{"formula": "zincblende AlN with 16.7% Fe cation substitution", "case": "relaxed lattice parameters and positions (zero stress), one Al40Fe8N48 SQS, no configurational averaging", "xc": "DFT-LDA", "remark": "not checked against measurements; an electronic state is unsure", "unit-cell dimension a [Å]": 4.351}
{"formula": "a-Si3N4 surface model with NH2 and NH terminations (areal densities of 4.3 and 4.3 nm⁻², respectively)", "case": "loss peak (mostly the scissor of NH2 bonded to Si; the higher in wavenumber of 2 such) in the infrared difference spectrum (after less before, reacting groups only, field normal to the surface, 20 cm-1 line width) of the step N-H* + SiMe3(NMe2) → N-SiMe3* + HNMe2, supercell cross-section 1.2 nm²", "xc": "r2SCAN+rVV10", "remark": "such values missed their lab check in r2SCAN+rVV10; one small patch, and a learned potential made the glass; the product may have lower forms", "harmonic vibrational frequency [1/cm]": 1576}